DFT results

When monoclinic C₁₂H₁₃NOS (P2₁, no. 4) is calculated with r²SCAN+rVV10, the electron effective mass for density of states calculations is 7.7 m_e, the effective density of states at the conduction band edge at room temperature is 5.3e+20 cm⁻³, the energy of the next conduction band above the lowest one is 0.10 eV, the mh* (DOS) is 26 m_e, the valence-band effective DOS at room temperature is 3.3e+21 cm⁻³ and the ΔE(VB1–VB2) is 0.00 eV.

When triclinic C₁₆H₁₅BrN₂O (P1̄, no. 2) is calculated with r²SCAN+rVV10, the electron effective mass for density of states calculations is 7.5 m_e, the effective density of states at the conduction band edge at room temperature is 5.1e+20 cm⁻³, the energy of the next conduction band above the lowest one is 0.01 eV, the mh is 6.2 m_e, the mh* (DOS) is 7.3 m_e and the valence-band effective DOS at room temperature is 4.9e+20 cm⁻³.

We ran r²SCAN+U on tetragonal bismuth zinc vanadium oxide (Bi₂ZnVO₆) (P4mm, no. 99) and found that its electron effective mass for density of states calculations is 0.41 m_e, its effective density of states at the conduction band edge at room temperature is 6.6e+18 cm⁻³, its separation between the lowest conduction band and the next one of the same spin is 0.65 eV, its mh is 4.2 m_e, its mh* (DOS) is 7.6 m_e and its valence-band effective DOS at room temperature is 5.3e+20 cm⁻³.

When Tl2ZnSiSe4 (I-42m) is calculated with r²SCAN+rVV10, the electron effective mass for density of states calculations is 0.34 m_e, the effective density of states at the conduction band edge at room temperature is 5e+18 cm⁻³, the energy of the next conduction band above the lowest one is 2.12 eV, the mh is 0.64 m_e, the mh* (DOS) is 1.3 m_e and the valence-band effective DOS at room temperature is 3.6e+19 cm⁻³.

When AgBO2 (C2/c) is calculated with r²SCAN+rVV10, the electron effective mass for density of states calculations is 0.84 m_e, the effective density of states at the conduction band edge at room temperature is 1.9e+19 cm⁻³, the energy of the next conduction band above the lowest one is 3.92 eV, the mh is 2.2 m_e, the mh* (DOS) is 3.5 m_e and the valence-band effective DOS at room temperature is 1.6e+20 cm⁻³.

We ran r²SCAN on monoclinic sodium thulium uranium sulfide (Na₂Tm₂US₆) (C2/m, no. 12) and found that its electron effective mass for density of states calculations is 12 m_e, its effective density of states at the conduction band edge at room temperature is 1e+21 cm⁻³, its separation between the lowest conduction band and the next one of the same spin is 0.16 eV, its mh is 45 m_e, its mh* (DOS) is 20 m_e and its valence-band effective DOS at room temperature is 2.2e+21 cm⁻³.

We ran r²SCAN on monoclinic sodium ruthenium oxide (Na₃RuO₄) (C2/m, no. 12) and found that its electron effective mass for density of states calculations is 9.9 m_e, its effective density of states at the conduction band edge at room temperature is 7.8e+20 cm⁻³, its separation between the lowest conduction band and the next one of the same spin is 0.01 eV, its mh is 23 m_e, its mh* (DOS) is 12 m_e and its valence-band effective DOS at room temperature is 1.1e+21 cm⁻³.

When monoclinic iron titanium chloride (Fe₂TiCl₈) (C2/m, no. 12) is calculated with r²SCAN+U+rVV10, the electron effective mass for density of states calculations is 8.8 m_e, the effective density of states at the conduction band edge at room temperature is 6.6e+20 cm⁻³, the separation between the lowest conduction band and the next one of the same spin is 0.00 eV, the mh is 14 m_e, the mh* (DOS) is 12 m_e and the valence-band effective DOS at room temperature is 1e+21 cm⁻³.

We ran r²SCAN+rVV10 on CsAuThTe3 (Cmcm) and found that its electron effective mass for density of states calculations is 1.8 m_e, its effective density of states at the conduction band edge at room temperature is 6.1e+19 cm⁻³, its energy of the next conduction band above the lowest one is 0.00 eV, its mh is 0.56 m_e, its mh* (DOS) is 0.95 m_e and its valence-band effective DOS at room temperature is 2.3e+19 cm⁻³.

We ran r²SCAN+rVV10 on monoclinic Np₂BrCl₅ (Pm, no. 6) and found that its electron effective mass for density of states calculations is 33 m_e, its effective density of states at the conduction band edge at room temperature is 4.8e+21 cm⁻³, its separation between the lowest conduction band and the next one of the same spin is 0.00 eV, its mh* (DOS) is 32 m_e, its valence-band effective DOS at room temperature is 4.5e+21 cm⁻³ and its splitting between the top valence band and the next same-spin band is 0.00 eV.

We ran r²SCAN+rVV10 on tetragonal Tl₂NbSCl₅ (I4mm, no. 107) and found that its electron effective mass for density of states calculations is 2.1 m_e, its effective density of states at the conduction band edge at room temperature is 7.5e+19 cm⁻³, its energy of the next conduction band above the lowest one is 0.34 eV, its mh is 0.94 m_e, its mh* (DOS) is 1.5 m_e and its valence-band effective DOS at room temperature is 4.5e+19 cm⁻³.

We ran r²SCAN on TlCuF3 (I4/mcm) and found that its electron effective mass for density of states calculations is 7.4 m_e, its effective density of states at the conduction band edge at room temperature is 5.1e+20 cm⁻³, its separation between the lowest conduction band and the next one of the same spin is 0.00 eV, its mh is 6.8 m_e, its mh* (DOS) is 12 m_e and its valence-band effective DOS at room temperature is 1.1e+21 cm⁻³.

When TlCuPtCl6 (P312) is calculated with r²SCAN+rVV10, the electron effective mass for density of states calculations is 2.0 m_e, the effective density of states at the conduction band edge at room temperature is 6.9e+19 cm⁻³, the energy of the next conduction band above the lowest one is 0.42 eV, the mh is 5.1 m_e, the mh* (DOS) is 6.1 m_e and the valence-band effective DOS at room temperature is 3.8e+20 cm⁻³.

We ran r²SCAN+U on CaLaCoO4 (I4mm) and found that its electron effective mass for density of states calculations is 2.0 m_e, its effective density of states at the conduction band edge at room temperature is 6.9e+19 cm⁻³, its energy of the next conduction band above the lowest one is 0.66 eV, its mh is 5.1 m_e, its mh* (DOS) is 11 m_e and its valence-band effective DOS at room temperature is 9.2e+20 cm⁻³.

We ran r²SCAN+rVV10 on tetragonal Rb₂HfI₄Br₂ (I4/mmm, no. 139) and found that its electron effective mass for density of states calculations is 3.1 m_e, its effective density of states at the conduction band edge at room temperature is 1.4e+20 cm⁻³, its energy of the next conduction band above the lowest one is 0.19 eV, its mh is 0.92 m_e, its mh* (DOS) is 1.7 m_e and its valence-band effective DOS at room temperature is 5.4e+19 cm⁻³.

When cubic CsEuCl₃ (cesium europium chloride) (Pm3̄m, no. 221) is calculated with r²SCAN+rVV10, the electron effective mass for density of states calculations is 0.26 m_e, the effective density of states at the conduction band edge at room temperature is 3.3e+18 cm⁻³, the separation between the lowest conduction band and the next one of the same spin is 0.12 eV, the spin splitting between the conduction band edges is 0.10 eV, the mh is 11 m_e and the mh* (DOS) is 12 m_e.

We ran r²SCAN+rVV10 on rhombohedral CdInSbSe (R3m, no. 160) and found that its electron effective mass for density of states calculations is 0.040 m_e, its effective density of states at the conduction band edge at room temperature is 2e+17 cm⁻³, its energy of the next conduction band above the lowest one is 1.25 eV, its mh is 0.36 m_e, its mh* (DOS) is 0.89 m_e and its valence-band effective DOS at room temperature is 2.1e+19 cm⁻³.

When monoclinic potassium sodium mercury fluoride (K₂NaHgF₆) (P2₁/c, no. 14) is calculated with r²SCAN, the electron effective mass for density of states calculations is 5.4 m_e, the effective density of states at the conduction band edge at room temperature is 3.2e+20 cm⁻³, the separation between the lowest conduction band and the next one of the same spin is 0.00 eV, the spin splitting between the conduction band edges is 3.96 eV, the mh is 14 m_e and the mh* (DOS) is 9.8 m_e.

When rhombohedral PbNp(PO₄)₂ (R3̄, no. 148) is calculated with r²SCAN, the electron effective mass for density of states calculations is 7.9 m_e, the effective density of states at the conduction band edge at room temperature is 5.6e+20 cm⁻³, the separation between the lowest conduction band and the next one of the same spin is 0.06 eV, the spin splitting between the conduction band edges is 0.39 eV, the mh is 25 m_e and the mh* (DOS) is 16 m_e.

We ran r²SCAN+rVV10 on Rb2SeBr6 (Fm-3m) and found that its electron effective mass for density of states calculations is 0.91 m_e, its effective density of states at the conduction band edge at room temperature is 2.2e+19 cm⁻³, its energy of the next conduction band above the lowest one is 1.26 eV, its mh is 1.5 m_e, its mh* (DOS) is 6.1 m_e and its valence-band effective DOS at room temperature is 3.8e+20 cm⁻³.

When Na2Ca3Si3O10 (C2/c) is calculated with r²SCAN, the electron effective mass for density of states calculations is 0.49 m_e, the effective density of states at the conduction band edge at room temperature is 8.6e+18 cm⁻³, the energy of the next conduction band above the lowest one is 1.12 eV, the mh is 31 m_e, the mh* (DOS) is 17 m_e and the valence-band effective DOS at room temperature is 1.7e+21 cm⁻³.

We ran r²SCAN on triclinic barium niobium fluoride (BaNbF₆) (P1̄, no. 2) and found that its electron effective mass for density of states calculations is 12 m_e, its effective density of states at the conduction band edge at room temperature is 1e+21 cm⁻³, its separation between the lowest conduction band and the next one of the same spin is 0.01 eV, its mh is 50 m_e, its mh* (DOS) is 27 m_e and its valence-band effective DOS at room temperature is 3.5e+21 cm⁻³.

When monoclinic SrAgSbSe₃ (P2₁/m, no. 11) is calculated with r²SCAN+rVV10, the electron effective mass for density of states calculations is 0.59 m_e, the effective density of states at the conduction band edge at room temperature is 1.1e+19 cm⁻³, the energy of the next conduction band above the lowest one is 0.68 eV, the mh is 1.1 m_e, the mh* (DOS) is 2.8 m_e and the valence-band effective DOS at room temperature is 1.2e+20 cm⁻³.

We ran r²SCAN+rVV10 on monoclinic SrAg₂SnSe₂S₂ (C2, no. 5) and found that its electron effective mass for density of states calculations is 0.29 m_e, its effective density of states at the conduction band edge at room temperature is 3.9e+18 cm⁻³, its energy of the next conduction band above the lowest one is 1.38 eV, its mh is 0.40 m_e, its mh* (DOS) is 0.44 m_e and its valence-band effective DOS at room temperature is 7.2e+18 cm⁻³.